Simulation summary

- GaSiO3 (P-31m, trigonal): DFT-HSE06 effective mass of electrons 0.40 m_e
- SnGe5Se3Te2S (Cm, monoclinic): DFT-r2SCAN effective mass of electrons 0.17 m_e
- MgLaCuAsP (Cm): DFT-PBEsol (remark: doubtful) effective mass of electrons 0.45 m_e
- PbCsCl2Br (P4/mbm, tetragonal): optB86b-vdW effective mass of electrons 0.25 m_e
- Ag4CaSrGe2S8 (P222, orthorhombic): EV93 effective mass of electrons 0.29 m_e
- Al5PAsSb3 (R3m): DFT-HSE06 effective mass of electrons 0.16 m_e
- PdSe6I2 (P-1, triclinic): r²SCAN+D3(BJ) effective mass of electrons 0.60 m_e
- K4NaAt5 (R-3m): DFT-PBEsol effective mass of electrons 0.24 m_e
- Ta2ScYO8 (P2, monoclinic): DFT-PBEsol (remark: doubtful) effective mass of electrons 1.75 m_e
- Ga4Al2In2TeSe3S4 (Cm): rev-vdW-DF2 effective mass of electrons 0.14 m_e
- WZn2O4 (C2/c, monoclinic): DFT-PBEsol effective mass of electrons 0.68 m_e
- KRb3Te2Br8I4 (Pm): DFT-r2SCAN effective mass of electrons 0.51 m_e
- Cd2BaK2Te4 (C2/m, monoclinic): DFT-PBEsol effective mass of electrons 0.19 m_e
- Mo2W2S2Te5Se (Cm, monoclinic): vdW-DF-C09 effective mass of electrons 0.63 m_e
- Sr2SbBr (R-3m, rhombohedral): DFT-r2SCAN (remark: doubtful) effective mass of electrons 0.30 m_e
- NbK3O2Se2 (Fmm2, orthorhombic): rMS-RPBEl (remark: doubtful) effective mass of electrons 1.75 m_e